Computed values

Formula	Space group	Functional	Result
Li6HfTi2N6	P-3	r2SCAN shifted to the HSE06 gap	n(E ⊥ c) at 589 nm 3.01; RI at 589 nm (along c) 2.45
RbNa2Pu2O7	Cmcm	r2SCAN shifted to the HSE06 gap	RI at 589 nm (along a) 2.66; b-axis refractive index at 589 nm 2.17; RI at 589 nm (along c) 2.50
BeSnCl4	Pmn21	r2SCAN+rVV10 shifted to the HSE06 gap	RI at 589 nm (along a) 2.01; b-axis refractive index at 589 nm 2.01; RI at 589 nm (along c) 2.05
Cs2Pb2S3	P21/c	r2SCAN shifted to the HSE06 gap + SOC	refractive index (589 nm, nearly ⊥ ab plane) 2.68; b-axis refractive index at 589 nm 2.69; real part of the refractive index at 589 nm with the electric field 5° off the a axis 3.31
MgCr2O6	Amm2	r2SCAN+U shifted to the HSE06 gap	RI at 589 nm (along a) 2.07; b-axis refractive index at 589 nm 1.83; RI at 589 nm (along c) 2.11
NaLaOsO6	P312	r2SCAN shifted to the HSE06 gap	n(E ⊥ c) at 589 nm 2.81; RI at 589 nm (along c) 3.13
AcSAt	R-3m	r2SCAN shifted to the HSE06 gap + SOC	n(E ⊥ c) at 589 nm 2.36; RI at 589 nm (along c) 2.32
Cs2PtCl3F	Amm2	r2SCAN+rVV10 shifted to the HSE06 gap	RI at 589 nm (along a) 1.65; b-axis refractive index at 589 nm 1.79; RI at 589 nm (along c) 1.73
BiFe2Si2O9	P1	r2SCAN+U+rVV10 shifted to the HSE06 gap	principal index of refraction at λ = 589 nm with vibration direction 17° from c 2.01; refractive index for 589 nm light polarised at an angle of 57° to the b-axis 2.23; refractive index for 589 nm light polarised at an angle of 33° to the b-axis 2.49
TlBe2(BO3)F2	R32	r2SCAN shifted to the HSE06 gap + SOC	n(E ⊥ c) at 589 nm 1.69; RI at 589 nm (along c) 1.66
Sr3Sm2PuN6	C2/m	r2SCAN shifted to the HSE06 gap	principal index of refraction at λ = 589 nm with vibration direction 55° from c 2.43; principal index of refraction at λ = 589 nm with vibration direction 38° from c 2.86; real part of the refractive index at 589 nm with the electric field 37° off the a axis 2.96
C13H12N4O	P21	r2SCAN+rVV10 shifted to the HSE06 gap	real part of the refractive index at 589 nm with the electric field 24° off the a axis 1.68; b-axis refractive index at 589 nm 1.86; principal index of refraction at λ = 589 nm with vibration direction 27° from c 1.89